Within HSE06 on a learned potential's paths, Se migration by the interstitial mechanism in wurtzite ZnSe in P63mc (path: the easiest) is found to have an E_mig of 0.37 eV. Within hybrid DFT (HSE06), interstitial sulfur (S(i)) diffusion in α-quartz silica (doubly negative) (remark: this method missed its lab check) is found to have an E_m along [0 0 1] of 0.51 eV. Within hybrid DFT (HSE06), diffusion of the N(O)-V(O) complex in hexagonal lanthanum oxide (singly positive) (remark: this method missed its lab check) is found to have a migration energy within the (0 0 1) plane of 0.64 eV. Interstitial sulfur (S(i)) diffusion in ottemannite tin sesquisulfide (path: the easiest) was studied in r2SCAN+rVV10 on a learned potential's paths, where its E_mig equals 0.49 eV. Hf migration by the vacancy mechanism in Al2O3 in C2/m (θ-phase, on Al's site, paired with a vacancy of Al, charge -2) was studied in hybrid DFT (HSE06), where its E_m along [0 1 0] equals 2.46 eV and its energy of the highest-lying transition state in which the impurity atom moves equals 1.95 eV. Within hybrid DFT (HSE06), interstitial manganese (Mn(i)) diffusion in monoclinic zirconia (triply positive, unpaired electrons: 4) is found to have an E_m along [1 0 1] of 2.58 eV. Within RPA+ on r2SCAN's orbitals, diffusion of the Hf(Ga)-V(Ga) complex in β-gallium oxide (doubly negative) (remark: r2SCAN's barrier changed by -0.35 eV from the smaller supercell to the larger, so it may not be converged in the cell's size; this method missed its lab check) is found to have an E_m along [0 1 0] of 2.53 eV. Interstitial argon (Ar(i)) diffusion in zinc-blende boron arsenide (net charge 0) was studied in CCSD(T) embedded in RPA+ (remark: The region's orbitals weren't clearly set apart from the rest in both structures, so the two regions may not be alike; this method missed its lab check), where its migration energy E_m for 3D transport equals 1.72 eV. Zn migration by the interstitial mechanism in YF3 in Pnma (orthorhombic, charge +2) was studied in DFT (r2SCAN), where its E_m along [0 1 0] equals 1.44 eV and its upper limit of the migration energy for three-dimensional diffusion equals 2.02 eV. Interstitial vanadium diffusion in zinc telluride (doubly positive, unpaired electrons: 3) was studied in RPA+ on r2SCAN's orbitals (remark: The search reached its limit of time before it had tried every likely hop, so a lower path is likelier than usual; this method missed its lab check), where its migration energy E_m for 3D transport equals 1.45 eV. Within r2SCAN on a learned potential's paths, Ca migration by the vacancy mechanism in Ca16Si17N34 in F-43m (path: the easiest) is found to have an E_mig of 2.06 eV. Na migration by the interstitial mechanism in GeO2 in P42/mnm (rutile, charge +1) was studied in DFT (r2SCAN), where its E_m along [0 0 1] equals 0.23 eV and its upper limit of the migration energy for three-dimensional diffusion equals 3.11 eV.